Simulation summary

## NbWMn4 (P-3m1), +3% biaxial strain in the (0001) plane
r2SCAN+SOC results
strain energy Es: 31.32 meV/atom
average in-plane stress (σxx + σyy)/2 (tensile > 0): 13.12 GPa

## Cu4HF3 (Pm-3m)
DFT-PBEsol results
lowest optical phonon frequency at Γ (imaginary shown as negative): -356.6 cm^-1

## Ni2ZrSnO6 (R3), spins ferromagnetic
HLE17 results
net magnetization: 0.40 μB/atom

## Sc2P2Se3Te3 (Pm), at 4 GPa
SevenNet-l3i5 (machine-learned potential) results
remark: doubtful: it relaxed to a cell whose proportions differ from the given one's by over 8%
cell volume per atom: 23.4 A^3/atom

## K3LuH2F4 (C2/m)
PET-MAD-S 1.6 (machine-learned potential) results
remark: without LO-TO splitting
highest phonon wavenumber at q = 0 (without LO–TO splitting): 1273 cm^-1

## WNb6 (C2/m)
DFT-r2SCAN results
cell volume per atom: 17.6 A^3/atom

## SnGeS3, sheet, +2% biaxial strain in its plane
SCAN results
VBM depth below vacuum: 6.09 eV

## IrCu (I4_1/amd)
DFT-r2SCAN results
electronic density of states near the Fermi level (within about 0.2 eV): 0.867 states/eV per atom
Fermi velocity averaged over the Fermi surface: 3.125 10⁵ m/s
isotropic shear modulus μ (Hill approximation): 91.12 GPa
VRH Young's modulus: 244.9 GPa
second-order elastic constant C11: 329.4 GPa
second-order elastic constant C12: 215.2 GPa